Calculated properties

| Compound | Space group | Theory | Result |
|---|---|---|---|
| Be$_{2}$SeS | Cmmm | GGA-PBEsol | volume per atom 16.2 Å3/atom |
| Hf$_{2}$Zr$_{2}$O | P-3m1 | GGA-PBEsol | E$_{form}$ -1.01 eV per atom |
| Ti$_{2}$CoGa | F-43m | PBEsol+DMFT | highest long-lived on-site d-electron moment in the paramagnetic (PM) phase 1.022 μB; largest instantaneous d-shell magnetic moment 1.858 μB; quasiparticle mass enhancement 1.820 |
| YAgIn$_{5}$ | P4/mmm | HSE | lowest optical phonon frequency at Γ (imaginary shown as negative) 49.79 1/cm |